Simulation summary

At the PBE level, cubic perovskite CsCdF3 (space group Pm-3m) (+1% biaxial strain in the (111) plane) shows a lowest optical phonon frequency at Γ (imaginary shown as negative) of 69.13 1/cm, a mean clamped-ion dielectric constant of 2.605, an orientationally averaged refractive index in the long-wavelength limit of 1.614 and an optical anisotropy Δn (n_e − n_o) of -0.002.